First-principles data

amorphous InGaZnO4, O atom (bonded to 1 In, 1 Ga and 1 Zn at 1.80 to 2.06 Å), defect-free, quenched sample 3 | LAK on r2SCAN geometries (remark: such values missed their lab check; a learned potential made the glass) | ¹⁷O NMR quadrupolar coupling parameter C_Q: 5.16 MHz